Computed values

- H-covered Si(100)-p(2×1) with all dimers doubly occupied (one H per dimer Si), surface Si atom (bonded to 3 Si, and to Zr of the adsorbate; 0.2 Å above the adsorbate-free surface's top heavy atom) beside the adsorbed product of the step Si-H* + Zr(NMe2)4 → Si-Zr(NMe2)3* + HNMe2, θ = 0.85 nm⁻²: r²SCAN+rVV10 (remark: the product may have lower forms) shortest bond length Si-Si 2.38 Å, longest bond length Si-Si 2.43 Å, bond length Si-Zr (to the adsorbate) 2.82 Å